Computed values

## ZnPt<sub>2</sub>Mg<sub>8</sub> (space group Immm)
DFT (r2SCAN) results
mean Bader atomic volume of magnesium: 7.3 Å³
mean Bader atomic volume of platinum: 51.1 Å³
mean Bader atomic volume of zinc: 44.3 Å³

## LaSr<sub>3</sub>Sb<sub>3</sub> (space group Cc)
r2SCAN+rVV10 results
mean Bader atomic volume of strontium: 21.2 Å³
mean Bader atomic volume of lanthanum: 25.7 Å³
mean Bader atomic volume of antimony: 50.8 Å³

## In<sub>8</sub>CoSc<sub>2</sub> (space group P4/mmm)
DFT (r2SCAN) results
mean Bader atomic volume of scandium: 13.1 Å³
mean Bader atomic volume of cobalt: 15.4 Å³
mean Bader atomic volume of indium: 24.4 Å³

## ZnMnMg<sub>14</sub> (space group Amm2)
DFT (r2SCAN) results
mean Bader atomic volume of magnesium: 13.3 Å³
mean Bader atomic volume of manganese: 51.9 Å³
mean Bader atomic volume of zinc: 43.7 Å³

## Te<sub>3</sub>SeO<sub>8</sub> (space group P-1)
r2SCAN+rVV10 results
mean Bader atomic volume of tellurium: 15.8 Å³
mean Bader atomic volume of selenium: 16.6 Å³
mean Bader atomic volume of oxygen: 13.9 Å³

## La5Ni2As (space group I4/mcm)
DFT (r2SCAN) results
mean Bader atomic volume of lanthanum: 26.0 Å³
mean Bader atomic volume of nickel: 24.3 Å³
mean Bader atomic volume of arsenic: 33.5 Å³

## C16H14N6O (space group P-1)
r2SCAN+rVV10 results
mean Bader atomic volume of carbon: 10.5 Å³
mean Bader atomic volume of hydrogen: 5.8 Å³
mean Bader atomic volume of oxygen: 16.7 Å³
mean Bader atomic volume of nitrogen: 11.7 Å³

## Ca<sub>7</sub>PoBr<sub>12</sub> (space group R-3)
r2SCAN+rVV10 results
mean Bader atomic volume of calcium: 14.0 Å³
mean Bader atomic volume of polonium: 46.9 Å³
mean Bader atomic volume of bromine: 43.4 Å³

## NbLi<sub>6</sub>RbO<sub>6</sub> (space group R-3m)
DFT (r2SCAN) results
mean Bader atomic volume of rubidium: 21.3 Å³
mean Bader atomic volume of lithium: 2.9 Å³
mean Bader atomic volume of niobium: 9.0 Å³
mean Bader atomic volume of oxygen: 15.7 Å³

## Pd<sub>8</sub>MgY<sub>3</sub> (space group R3m)
DFT (r2SCAN) results
mean Bader atomic volume of yttrium: 15.6 Å³
mean Bader atomic volume of magnesium: 7.5 Å³
mean Bader atomic volume of palladium: 20.6 Å³

## NdNi2As2 (space group I4/mmm, tetragonal)
DFT (r2SCAN) results
mean Bader atomic volume of neodymium: 19.1 Å³
mean Bader atomic volume of nickel: 12.7 Å³
mean Bader atomic volume of arsenic: 19.3 Å³

## Sn<sub>13</sub>Ca<sub>3</sub> (space group Amm2)
DFT (r2SCAN) results
mean Bader atomic volume of calcium: 15.1 Å³
mean Bader atomic volume of tin: 30.4 Å³

## Na<sub>5</sub>GeAs<sub>3</sub> (space group P2<sub>1</sub>/c)
DFT (r2SCAN) results
mean Bader atomic volume of sodium: 10.6 Å³
mean Bader atomic volume of germanium: 19.7 Å³
mean Bader atomic volume of arsenic: 45.5 Å³

## B20 CoSi (space group P213)
DFT (r2SCAN) results
mean Bader atomic volume of cobalt: 10.9 Å³
mean Bader atomic volume of silicon: 10.2 Å³

## Pb<sub>3</sub>I<sub>2</sub>O<sub>6</sub>Cl<sub>4</sub> (space group C2/c)
DFT (r2SCAN) results
mean Bader atomic volume of lead: 21.7 Å³
mean Bader atomic volume of iodine: 17.7 Å³
mean Bader atomic volume of chlorine: 29.0 Å³
mean Bader atomic volume of oxygen: 14.9 Å³

## Sc<sub>3</sub>Y<sub>4</sub>S<sub>8</sub> (space group C2/m)
DFT (r2SCAN) results
mean Bader atomic volume of yttrium: 14.4 Å³
mean Bader atomic volume of scandium: 11.4 Å³
mean Bader atomic volume of sulfur: 27.6 Å³